Task: estimate the PBE result for hexagonal hafnium carbide (HfC) (P63mc) (-1% isotropic strain within the (0001) plane).
Answer: energy relative to the unstrained cell 1.420 meV/atom and mean in-plane stress, positive in tension -1.485 GPa

Task: estimate the EAM (force field) result for monoclinic intermetallic CoNiAl2 (P21) (-2% axial strain in the [100] direction).
Answer: energy relative to the unstrained cell 2.235 meV/atom and uniaxial stress, positive in tension -3.979 GPa